compound & symmetry & system & functional & calculated smallest direct gap [eV] \\
\hline
ordered Rb0.5Li0.5Br & Immm & [100] axis strained by +1.5%, remaining dimensions unchanged & vdW-DF2 & 3.822 \\